Simulation summary

1. second intermediate of Si-Si bond cleavage by OH⁻ in water, computed on the SiF3-SiH2SiH3 cluster model of silicon, 3 further explicit waters, etchant at 1 mol/L, associative path; at this point: adduct: B3LYP-D4/C-PCM Si–Si distance to the leaving group 2.348 angstrom, Si–O distance to the incoming group 1.673 angstrom, ∠(new bond, bond to LG) 121 degrees
2. second transition state in the aqueous oxidation of the Si-Si bond of Si(OH)3-SiH2CH3 (a cluster model of carbon-doped silicon) by peracetic acid, 3 further explicit waters, etchant at 1 mol/L, multistep oxidation; at this point: H transfer: B3LYP-D4/C-PCM Si–Si distance to the leaving group 2.374 angstrom, unsigned wavenumber of the imaginary mode 475 cm-1
3. intermediate in the aqueous cleavage of the Si-Si bond of SiF-Si at a corner of a ten-atom cage cut from silicon and capped with H, as on a (111) face (a cluster model of silicon) by OH⁻ with N(CH3)4⁺, 3 further explicit waters, etchant at 1 mol/L, its parts already together, associative path; at this point: adduct: B3LYP-D4/C-PCM Si–Si distance to the leaving group 2.360 angstrom, Si–O distance to the incoming group 1.719 angstrom, ∠(new bond, bond to LG) 119 degrees
4. TS-1 of Si-Si bond breaking by the HF2⁻ anion in the silicon model cluster Si(OH)3-SiF3 in aqueous solution, 3 further explicit waters, etchant at 1 mol/L, associative path; at this point: Si-F forms: B3LYP-D4/C-PCM Si–Si distance to the leaving group 2.347 angstrom, unsigned wavenumber of the imaginary mode 154 cm-1, length of the forming Si–F bond 2.324 angstrom, forming bond–leaving group bond angle 175 degrees
5. INT1 for the aqueous F⁻ cleavage of Si-Si in SiH(SiH3)2-SiH3 (cluster model of silicon), 1 further explicit water, etchant at 1 mol/L, associative path; at this point: adduct: B3LYP-D4/C-PCM Si–Si distance to the leaving group 2.342 angstrom, Si–F distance to the incoming group 1.871 angstrom, ∠(new bond, bond to LG) 93 degrees
6. TS-1 of Si-Si bond breaking by the HF2⁻ anion in the silicon model cluster Si(SiH3)(OH)2-SiH3 in aqueous solution, 1 further explicit water, etchant at 1 mol/L, associative path; at this point: Si-F forms: B3LYP-D4/C-PCM (remark: the vibrations don't confirm a saddle) Si–Si distance to the leaving group 2.340 angstrom, unsigned wavenumber of the imaginary mode 30 cm-1, length of the forming Si–F bond 2.309 angstrom, forming bond–leaving group bond angle 75 degrees